Formula, Space group, Method, Remark, Result
Zn3Hg4CdS8, P3m1, PET-OMat-S (machine-learned potential), without LO-TO splitting, highest optical phonon frequency at Γ 312 cm-1
MnZn4, Im-3m, DFT-HSE06, not the ground state, theoretical bandgap energy 0.00 eV